First-principles data

* an extra N atom in amorphous W2N, in one cell, at the most stable site, with nearby atoms W 2.09, W 2.09, W 2.09, W 2.14, W 2.19 Å away: DFT-r2SCAN (remark: a learned potential made the glass) vibrational frequency of N in the fixed host (lowest of three modes) 511 cm⁻¹, vibrational frequency of N in the fixed host (middle of three modes) 519 cm⁻¹, vibrational frequency of N in the fixed host (highest of three modes) 662 cm⁻¹
* Al/Sc-terminated Al$_{3}$Sc(111) with N at the transition state for inward diffusion, between the most stable adsorbed and absorbed (≤ 2.15 Å deep) states of N, at 1.1 atoms/nm²: rev-vdW-DF2 vibrational frequency of N in the fixed host (lower of two modes across the path) 492 cm⁻¹, vibrational frequency of N in the fixed host (higher of two modes across the path) 595 cm⁻¹
* TS geometry for migration of atomic nitrogen into the RuAl(100) surface terminated by Al, nitrogen coverage 1.4 nm⁻², connecting the most favorable sites at most 2.15 Å and 2.15–4.3 Å beneath the surface: rev-vdW-DF2 vibrational frequency of N in the fixed host (lower of two modes across the path) 330 cm⁻¹, vibrational frequency of N in the fixed host (higher of two modes across the path) 820 cm⁻¹
* subsurface interstitial N under the Al-terminated θ-CuAl2(001) surface, 1.4 N atoms/nm², most stable site 2.15 to 5 Å deep: rev-vdW-DF2 vibrational frequency of N in the fixed host (lowest of three modes) 483 cm⁻¹, vibrational frequency of N in the fixed host (middle of three modes) 573 cm⁻¹, vibrational frequency of N in the fixed host (highest of three modes) 584 cm⁻¹
* interstitial N in the Mo(110) subsurface, 6 N* per cell, areal density 10.7 nm⁻², weakest-binding one moved to its minimum-energy site in the first 2.15 Å under the surface, other N* staying adsorbed: rev-vdW-DF2 vibrational frequency of N in the fixed host (lowest of three modes) 462 cm⁻¹, vibrational frequency of N in the fixed host (middle of three modes) 478 cm⁻¹, vibrational frequency of N in the fixed host (highest of three modes) 695 cm⁻¹
* transition state for diffusion of N into the Si-terminated C54-TiSi2(111) surface, axes a < b < c, the most weakly bound atom of an adsorbed layer of 4.4 N atoms/nm² (3 per cell), with the others left on the surface, between its most stable site up to 2.15 Å deep and that 2.15 to 4.3 Å deep: rev-vdW-DF2 (remark: the clean surface is partly reconstructed) vibrational frequency of N in the fixed host (lower of two modes across the path) 466 cm⁻¹, vibrational frequency of N in the fixed host (higher of two modes across the path) 766 cm⁻¹
* saddle-point configuration for an inward N hop at the Rh(110) surface, between the most stable adsorbed and absorbed (≤ 2.15 Å deep) states of N, at 1.6 atoms/nm²: rev-vdW-DF2 vibrational frequency of N in the fixed host (lower of two modes across the path) 533 cm⁻¹, vibrational frequency of N in the fixed host (higher of two modes across the path) 768 cm⁻¹
* subsurface interstitial N under the Al-terminated Al3Ta(110) surface, 1.4 N atoms/nm², most stable site 2.15 to 4.3 Å deep: rev-vdW-DF2 vibrational frequency of N in the fixed host (lowest of three modes) 441 cm⁻¹, vibrational frequency of N in the fixed host (middle of three modes) 454 cm⁻¹, vibrational frequency of N in the fixed host (highest of three modes) 490 cm⁻¹
* interstitial N in the Ir(111) subsurface, 1.7 N/nm², most stable site at a depth of 2.15–4.3 Å: rev-vdW-DF2 vibrational frequency of N in the fixed host (lowest of three modes) 681 cm⁻¹, vibrational frequency of N in the fixed host (middle of three modes) 683 cm⁻¹, vibrational frequency of N in the fixed host (highest of three modes) 754 cm⁻¹
* saddle-point configuration for an inward N hop at the Ru(10$\bar{1}$0) surface, nitrogen coverage 1.4 nm⁻², connecting the most favorable sites at most 2.15 Å and 2.15–4.3 Å beneath the surface: rev-vdW-DF2 vibrational frequency of N in the fixed host (lower of two modes across the path) 704 cm⁻¹, vibrational frequency of N in the fixed host (higher of two modes across the path) 814 cm⁻¹
* the transition state for diffusion of N into the Si-terminated tetragonal MoSi2(112) surface, the most weakly bound atom of an adsorbed layer of 4.8 N atoms/nm² (4 per cell), with the others left on the surface, between its most stable site up to 2.15 Å deep and that 2.15 to 4.3 Å deep: rev-vdW-DF2 vibrational frequency of N in the fixed host (lower of two modes across the path) 566 cm⁻¹, vibrational frequency of N in the fixed host (higher of two modes across the path) 622 cm⁻¹
* interstitial N in the subsurface of Si-terminated NiSi$_{2}$(111), 2.0 N nm⁻², minimum-energy subsurface site no deeper than 2.58 Å: rev-vdW-DF2 (remark: a whole plane shifted sideways, so it may depend on the slab's size) vibrational frequency of N in the fixed host (lowest of three modes) 400 cm⁻¹, vibrational frequency of N in the fixed host (middle of three modes) 658 cm⁻¹, vibrational frequency of N in the fixed host (highest of three modes) 750 cm⁻¹